DFT results

Calculations on BeCd$_{3}$SeTe$_{3}$ (Cm, No. 8) with GGA-PBEsol yield a mean electron effective mass of 0.11 m_e.
With r²SCAN, we obtain for K5AuO2Te (P4/mmm) a mean electron effective mass of 0.92 m_e.
With HISS, we obtain for Cs$_{2}$TeCl$_{4}$Br$_{2}$ (I4/mmm, No. 139) a mean electron effective mass of 0.59 m_e.
Calculations on Ba$_{2}$SrAs$_{2}$O$_{8}$ (R$\bar{3}$m, No. 166) with GGA-PBEsol yield a mean electron effective mass of 0.41 m_e.
Calculations on CsRbCa$_{2}$Bi$_{2}$ (P4mm, No. 99) with v2-sregTM yield a mean electron effective mass of 0.18 m_e.
Calculations on CsLiHgSe$_{2}$ (I$\bar{4}$m2, No. 119) with r²SCAN yield a mean electron effective mass of 0.19 m_e.
With r²SCAN, we obtain for Zn2PBr (P-4m2) a mean electron effective mass of 0.35 m_e.
Calculations on Li$_{2}$AgSO$_{4}$F (P$\bar{4}$2m, No. 111) with r²SCAN yield a mean electron effective mass of 0.54 m_e.
With LAK, we obtain for Sb4SSeTe4 (Pm) a mean electron effective mass of 0.13 m_e.
With GGA-PBEsol, we obtain for CsVOBrCl$_{3}$ (P1, No. 1) (remark: doubtful) a mean electron effective mass of 2.29 m_e.
Calculations on AgAsO3 (C2/m) with BEEF-vdW yield a mean electron effective mass of 0.23 m_e.
With r²SCAN, we obtain for CaCu$_{2}$SiSe$_{2}$Te$_{2}$ (C2, No. 5) a mean electron effective mass of 0.39 m_e.